PBE0-D3(BJ)//ωB97X-D3(BJ) predicts that the gas-phase ion-pair formation e⁻ + MoO2(NH2)(iPr-amd) → MoO(NH2)(iPr-amd)⁺ + O⁻ + e⁻ (iPr-amd: N,N'-diisopropylacetamidinato) (remark: not checked against measurements) has a thermodynamic threshold (T = 0 K) of 10.02 eV.
CCSD(T)//ωB97X-D3(BJ) gives the gas-phase ion-pair formation e⁻ + SiCl4(NHMe2) → SiCl3(NHMe2)⁺ + Cl⁻ + e⁻ (remark: not checked against measurements) a thermodynamic threshold (T = 0 K) of 5.62 eV.
r²SCAN-D4//ωB97X-D3(BJ) predicts that the gas-phase dissociative ionization e⁻ + PdF(hfac) → Pd(hfac)⁺ + F + 2 e⁻ (hfac: hexafluoroacetylacetonato) (remark: not checked against measurements) has a thermodynamic threshold (T = 0 K) of 11.93 eV.
PBE0-D3(BJ)//ωB97X-D3(BJ) gives the gas-phase dissociative ionization e⁻ + ScH(tBu)2 → ScH(tBu)⁺ + tBu + 2 e⁻ (remark: not checked against measurements) a thermodynamic threshold (T = 0 K) of 8.05 eV.